MoCl₅* dissociation to MoCl₄* + Cl* on Si/Mo(321) with 5.4 Si atoms/nm² (1.11 nm² of surface per periodic cell) was studied in rev-vdW-DF2, where its dTS(Mo-Cl), breaking bond equals 2.91 Å, its modulus of the imaginary harmonic frequency of the transition structure on a rigid slab equals 28 cm-1, its net Bader charge of the adsorbate at the transition state equals -1.60 e and its change in forward activation energy on including zero-point energy equals -0.01 eV.